Formula, Symmetry, Theory, Result
YRh3, No. 194, r²SCAN, ε_1 at 633 nm -12; imaginary dielectric function ε_2(633 nm) 30
C26H20N2O4S4, P-1, r2SCAN+rVV10 shifted to the HSE06 gap, refractive index n at 47° from [010] (λ = 589 nm) 1.73; 589 nm refractive index along an indicatrix axis inclined at 24° to a 2.92; RI at 589 nm (40° from the c axis) 2.76